Simulation summary

At the GGA-PBEsol level, rutile TiO2 with 2 Ga for Ti and 1 O vacancy in 8 formula units (lowest arrangement found, (101) film clamped to the lattice of IrO2, space group P1, the ideal rutile cell's axes, single domain at 0 K and fixed strain) (remark: the same calculation in r2SCAN+rVV10 missed its lab check; for one orientation of the dopants; undoped rutile TiO2 comes out much too soft) shows a lowest principal static dielectric constant of 53.6, an intermediate principal value of the static permittivity tensor of 77.8 and a highest principal value of the static permittivity tensor of 118.
According to LDA, perovskite KTaO3 ((001) film at +1% biaxial strain, space group Amm2, pseudocubic axes a ≤ b, single domain at 0 K and fixed strain) (remark: the same calculation in r2SCAN+rVV10 missed its lab check; the cell is polar, so this may be a frozen ferroelectric's response; the soft mode is very sensitive to the pseudopotentials) has a lowest principal static dielectric constant of 79.4, an intermediate principal value of the static permittivity tensor of 234 and a highest principal value of the static permittivity tensor of 349.
At the r2SCAN+rVV10 with PBEsol's Born charges and ε∞ level, a periodic (101) heterostructure of rutile-structured TiO<sub>2</sub> and ZrO<sub>2</sub> (1 and 1 cation planes in turn, stress-free, space group Pc, the ideal rutile cell's axes, single domain at 0 K and fixed strain) (remark: this method missed its lab check; the cell is polar, so this may be a frozen ferroelectric's response; undoped rutile TiO2 comes out much too soft) shows a lowest principal static dielectric constant of 40.1, an intermediate principal value of the static permittivity tensor of 52.6 and a highest principal value of the static permittivity tensor of 61.7.
At the LDA level, the Ca<sub>3</sub>Hf<sub>2</sub>O<sub>7</sub> member of the Ruddlesden-Popper homologous series ((001) film at -2% biaxial strain, space group Cmc21, the ideal Ruddlesden-Popper cell's axes a ≤ b, single domain at 0 K and fixed strain) (remark: not checked against measurements) shows a lowest principal static dielectric constant of 21.8, an intermediate principal value of the static permittivity tensor of 23.0 and a highest principal value of the static permittivity tensor of 26.3.
According to LDA, Ruddlesden-Popper Sr5Ti4O13 ((001) film at +2% biaxial strain, space group Cmc21, the ideal Ruddlesden-Popper cell's axes a ≤ b, single domain at 0 K and fixed strain) (remark: the same calculation in r2SCAN+rVV10 missed its lab check; the cell is polar, so this may be a frozen ferroelectric's response) has a lowest principal static dielectric constant of 33.7, an intermediate principal value of the static permittivity tensor of 81.7 and a highest principal value of the static permittivity tensor of 121.
At the GGA-PBEsol level, Ce-alloyed SrTiO<sub>3</sub> perovskite with 1 Ce on the Ti sublattice per 4 formula units (stress-free, space group P1, pseudocubic axes a ≤ b ≤ c, single domain at 0 K and fixed strain) (remark: the same calculation in r2SCAN+rVV10 missed its lab check; the cell is polar, so this may be a frozen ferroelectric's response; omits the quantum motion that keeps real SrTiO3 non-polar) shows a lowest principal static dielectric constant of 30.1, an intermediate principal value of the static permittivity tensor of 47.3 and a highest principal value of the static permittivity tensor of 53.3.
According to GGA-PBEsol, rutile-phase TiO<sub>2</sub> containing 2 Dy in place of Ti and 1 vacant O site per 16 formula units (most stable of the configurations considered, sp. gr. P1, a ≤ b (ideal rutile axes), single domain at 0 K, cell fixed at its stress-free shape and volume) (remark: the same calculation in r2SCAN+rVV10 missed its lab check; the rutile cell is partly reconstructed; the rutile cell can't hold a distortion that may lower it; the cell is polar, so this may be a frozen ferroelectric's response; undoped rutile TiO2 comes out much too soft) has a lowest principal static dielectric constant of 34.9, an intermediate principal value of the static permittivity tensor of 78.9 and a highest principal value of the static permittivity tensor of 142.
According to r2SCAN+rVV10 with PBEsol's Born charges and ε∞, silicon-alloyed rutile TiO<sub>2</sub> containing 1 Si in place of Ti per 8 formula units ((110) film at +2% biaxial strain, space group C2, the ideal rutile cell's axes a ≤ b, single domain at 0 K and fixed strain) (remark: this method missed its lab check; functionals disagree on how polar it is; for one orientation of the dopants; the cell is polar, so this may be a frozen ferroelectric's response; undoped rutile TiO2 comes out much too soft) has a lowest principal static dielectric constant of 99.7, an intermediate principal value of the static permittivity tensor of 121 and a highest principal value of the static permittivity tensor of 330.
According to GGA-PBEsol, TiO<sub>2</sub>:Sr,F (rutile, 1 Sr_Ti + 2 F_O in 8 f.u.) (stress-free orthorhombic cell (Imm2), most stable ordering examined, axes of the rutile prototype with a ≤ b, constant-strain values for one domain at 0 K) (remark: the same calculation in r2SCAN+rVV10 missed its lab check; undoped rutile TiO2 comes out much too soft) has a lowest principal static dielectric constant of 13.2, an intermediate principal value of the static permittivity tensor of 32.5 and a highest principal value of the static permittivity tensor of 60.9.
At the r2SCAN+rVV10 with PBEsol's Born charges and ε∞ level, rocksalt MgO with 1 Mg replaced by Be in a supercell of 16 formula units ((111) film at -1% biaxial strain, space group Cm, pseudocubic axes a ≤ b ≤ c, single domain at 0 K and fixed strain) (remark: this method missed its lab check; r2SCAN+rVV10 misses the rise in permittivity seen in real (Be,Mg)O films) shows a lowest principal static dielectric constant of 9.22, an intermediate principal value of the static permittivity tensor of 9.40 and a highest principal value of the static permittivity tensor of 10.1.
At the LDA level, perovskite-structured BaTiO<sub>3</sub> (epitaxial (110) film at 0% misfit strain, R3m symmetry, a<sub>pc</sub> ≤ b<sub>pc</sub>, single-domain state at 0 K, strain held fixed) (remark: the same calculation in r2SCAN+rVV10 missed its lab check; the cell is polar, so this may be a frozen ferroelectric's response) shows a lowest principal static dielectric constant of 51.9, an intermediate principal value of the static permittivity tensor of 102 and a highest principal value of the static permittivity tensor of 104.
According to GGA-PBEsol, anatase TiO<sub>2</sub>:P,N (1 P replacing Ti, 1 N replacing O, 8-formula-unit cell) (lowest-energy configuration found, relaxed to zero stress, space group P1, parent anatase axes with a ≤ b, single domain at 0 K and constant strain) (remark: the same calculation in r2SCAN+rVV10 missed its lab check; the cell is polar, so this may be a frozen ferroelectric's response) has a lowest principal static dielectric constant of 22.4, an intermediate principal value of the static permittivity tensor of 50.7 and a highest principal value of the static permittivity tensor of 53.7.
According to GGA-PBEsol, anatase TiO2 with 2 Al for Ti and 1 O vacancy in 8 formula units (lowest arrangement found, (101) film at 0% biaxial strain, space group P-1, the ideal anatase cell's axes, single domain at 0 K and fixed strain) (remark: the same calculation in r2SCAN+rVV10 missed its lab check; the anatase cell is partly reconstructed; for one orientation of the dopants) has a lowest principal static dielectric constant of 14.4, an intermediate principal value of the static permittivity tensor of 19.8 and a highest principal value of the static permittivity tensor of 24.1.
According to GGA-PBEsol, rutile TiO<sub>2</sub> (film orientation: (111), strain: 50% of full match to WO<sub>2</sub>, space group: C2/c, axes: ideal rutile cell with a ≤ b, single domain, temperature: 0 K, fixed strain) (remark: the same calculation in r2SCAN+rVV10 missed its lab check; undoped rutile TiO2 comes out much too soft) has a lowest principal static dielectric constant of 91.4, an intermediate principal value of the static permittivity tensor of 144 and a highest principal value of the static permittivity tensor of 317.
At the LDA level, a (110)-stacked superlattice of perovskite-structured SrTiO<sub>3</sub> and LaAlO<sub>3</sub> (2 and 2 cation planes in turn, stress-free, space group P2/m, pseudocubic axes a ≤ b, single domain at 0 K and fixed strain) (remark: the same calculation in r2SCAN+rVV10 missed its lab check; omits the quantum motion that keeps real SrTiO3 non-polar) shows a lowest principal static dielectric constant of 37.6, an intermediate principal value of the static permittivity tensor of 43.6 and a highest principal value of the static permittivity tensor of 53.9.
At the r2SCAN+rVV10 with PBEsol's Born charges and ε∞ level, carbon-alloyed rutile TiO<sub>2</sub> containing 1 C in place of Ti per 8 formula units (stress-free, space group Cm, the ideal rutile cell's axes a ≤ b, single domain at 0 K and fixed strain) (remark: this method missed its lab check; the cell is polar, so this may be a frozen ferroelectric's response; undoped rutile TiO2 comes out much too soft) shows a lowest principal static dielectric constant of 55.9, an intermediate principal value of the static permittivity tensor of 75.9 and a highest principal value of the static permittivity tensor of 93.3.
According to LDA, perovskite BaTiO3 with 5 Sn for Ti in 8 formula units (one quasi-random cell, stress-free, space group Amm2, pseudocubic axes a ≤ b ≤ c, single domain at 0 K and fixed strain) (remark: the same calculation in r2SCAN+rVV10 missed its lab check) has a lowest principal static dielectric constant of 25.3, an intermediate principal value of the static permittivity tensor of 27.3 and a highest principal value of the static permittivity tensor of 27.9.
At the LDA level, a perovskite (SrHfO<sub>3</sub>)_8 cell with 1 O missing and Y occupying 2 of the Hf positions (lowest-energy config. found, stress = 0, SG Pm, pseudocubic a ≤ b ≤ c, single domain, 0 K, const. strain) (remark: the same calculation in r2SCAN+rVV10 missed its lab check) shows a lowest principal static dielectric constant of 23.4, an intermediate principal value of the static permittivity tensor of 25.7 and a highest principal value of the static permittivity tensor of 33.0.
At the GGA-PBEsol level, rutile TiO<sub>2</sub> (single-domain (111) film, -1% epitaxial strain, C2/m phase, parent rutile axes a ≤ b, T = 0 K, fixed strain) (remark: the same calculation in r2SCAN+rVV10 missed its lab check; functionals disagree over twofold along one direction; its symmetry isn't settled; undoped rutile TiO2 comes out much too soft) shows a lowest principal static dielectric constant of 188, an intermediate principal value of the static permittivity tensor of 272 and a highest principal value of the static permittivity tensor of 710.
According to r2SCAN+rVV10 with PBEsol's Born charges and ε∞, Hf-alloyed SrTiO<sub>3</sub> perovskite with 1 Hf on the Ti sublattice per 4 formula units ((111) film at -2% biaxial strain, space group P1, pseudocubic axes a ≤ b ≤ c, single domain at 0 K and fixed strain) (remark: this method missed its lab check; for one orientation of the dopants; the cell is polar, so this may be a frozen ferroelectric's response; omits the quantum motion that keeps real SrTiO3 non-polar) has a lowest principal static dielectric constant of 64.7, an intermediate principal value of the static permittivity tensor of 168 and a highest principal value of the static permittivity tensor of 338.
At the LDA level, anatase TiO<sub>2</sub> co-doped with 1 Y and 1 V on Ti sites per 8 formula units (lowest arrangement found, stress-free, space group Cmm2, the ideal anatase cell's axes a ≤ b, single domain at 0 K and fixed strain) (remark: the same calculation in r2SCAN+rVV10 missed its lab check; functionals disagree over twofold along one direction; functionals give different space groups; the cell is polar, so this may be a frozen ferroelectric's response) shows a lowest principal static dielectric constant of 20.9, an intermediate principal value of the static permittivity tensor of 45.9 and a highest principal value of the static permittivity tensor of 102.
According to GGA-PBEsol, the 8-formula-unit perovskite SrTiO<sub>3</sub> cell containing 1 Y and 1 Ta in place of Ti atoms (minimum-energy configuration among those sampled, fully optimized, P1 symmetry, a ≤ b ≤ c in pseudocubic notation, monodomain, clamped-cell response at 0 K) (remark: the same calculation in r2SCAN+rVV10 missed its lab check; the cell is polar, so this may be a frozen ferroelectric's response; omits the quantum motion that keeps real SrTiO3 non-polar) has a lowest principal static dielectric constant of 38.2, an intermediate principal value of the static permittivity tensor of 68.4 and a highest principal value of the static permittivity tensor of 69.4.
According to LDA, Ruddlesden-Popper Sr2TiO4 with 2 Ba for Sr in 4 formula units (lowest arrangement found, stress-free, space group Pmma, the ideal Ruddlesden-Popper cell's axes a ≤ b, single domain at 0 K and fixed strain) (remark: the same calculation in r2SCAN+rVV10 missed its lab check) has a lowest principal static dielectric constant of 19.8, an intermediate principal value of the static permittivity tensor of 90.4 and a highest principal value of the static permittivity tensor of 98.1.
At the r2SCAN+rVV10 with PBEsol's Born charges and ε∞ level, a (111)-stacked superlattice of perovskite-structured SrTiO<sub>3</sub> and SrHfO<sub>3</sub> (2 and 2 cation planes in turn, stress-free, space group Pc, pseudocubic axes a ≤ b ≤ c, single domain at 0 K and fixed strain) (remark: this method missed its lab check; omits the quantum motion that keeps real SrTiO3 non-polar) shows a lowest principal static dielectric constant of 58.0, an intermediate principal value of the static permittivity tensor of 96.7 and a highest principal value of the static permittivity tensor of 118.